DFT results

| compound | space group | case | functional | remark | CBM effective mass [m_e] |
|---|---|---|---|---|---|
| LiInPI | R3m | at 2 GPa | GLLB-SC | - | 0.40 |
| Ca3AsPO8 | R3m | +3% uniaxial strain along [11-20] | DFT (PBEsol) | - | 0.51 |
| monoclinic InGa3AlPAs4 | Cm, monoclinic | - | DFT (PBEsol) | - | 0.05 |
| trigonal CdZnTe2 | P3m1, trigonal | - | DFT (PBE) | - | 0.08 |
| monoclinic zinc diselenite | C2/c, monoclinic | - | PBE+D3(BJ) | - | 0.82 |
| rhombohedral scandium aluminate | R3c, rhombohedral | - | DFT (PBE) | doubtful: the result may have an error that comes from the set-up or the analysis | 2.85 |
| CsRbH2 | P4/mmm | - | DFT (PBE) | - | 0.50 |
| Ge4SSe2Te | Pm | +1% biaxial strain in the (001) plane | r2SCAN+rVV10 | doubtful | 0.27 |
| tetragonal perovskite lead titanate | - | under 16 GPa | DFT (r2SCAN) | doubtful | 0.71 |
| Ge2PBr | - | ultrathin sheet | PBE+D2 | - | 0.18 |
| rhombohedral K2TaNbO6 | R3m, rhombohedral | under 6 GPa | GLLB-SC | - | 0.52 |
| La2YLuO6 | P3m1 | - | DFT (PBEsol) | - | 1.03 |
| SnPtSe4 | - | ultrathin sheet, lattice parameters set to SnPtS4 values | DFT (PBE) | - | 0.41 |
| TaNbO5 | Pm | -1% uniaxial strain along [001] | DFT (PBEsol) | doubtful | 0.60 |
| orthorhombic zirconium germanate | Pmc21, orthorhombic | - | DFT (PBE) | - | 0.47 |
| sillimanite (Al2SiO5) | - | - | PBE+D4 | - | 0.43 |
| indium(III) chloride | - | ultrathin sheet | DFT (PBEsol) | - | 0.75 |
| tetragonal MgSnS2 | P4/nmm, tetragonal | - | optB88-vdW | - | 0.62 |
| WMoS4 | C2/m | at 6 GPa | PBE+D3(BJ) | doubtful | 0.48 |
| fluorite zirconia | - | - | RPBE | - | 0.81 |
| tetragonal B2NP | P-4m2, tetragonal | - | DFT (PBEsol) | doubtful: the gap is so narrow that the bands may be inverted | 0.23 |
| monoclinic CdAlS2Cl | P2/m, monoclinic | under 3 GPa | DFT (LDA) | - | 0.26 |
| cubic SrCaSn2O6 | Fm-3m, cubic | - | DFT (PBE) | - | 0.19 |
| monoclinic vanadyl phosphate | C2/m, monoclinic | - | DFT (PBEsol) | doubtful | 4.09 |